Calculations on Si on Ga's site at the perfect basal screw dislocation in gallium nitride GaN (P6$_3$mc, no. 186) (Burgers vector 1/3⟨11-20⟩, line along ⟨11-20⟩, core structure: shuffle set, in the middle of a six-membered ring, one defect per 12.7 Å of line) with DFT (r2SCAN) yield a nearest-neighbor distance of Si at the dislocation core, charge state +1 of 1.75 Å, a q_Löwdin(Si) at the dislocation core, defect charge q = +1 of 1.45 e, a distance of the lowest-energy site from the dislocation core centre, charge state +1 of 4.0 Å and an excess Voronoi cell volume in the defect-free core at its preferred segregation site (charge state +1) of 0.1 %.